First-principles data

tetragonal In5Ta5O4(CN2)F20 [P4/nmm] by HSE06 → average volume per atom 20.8 Å3/atom
triclinic AgMgBe2AlTe5 [P1] by r²SCAN+rVV10 → average volume per atom 27.4 Å3/atom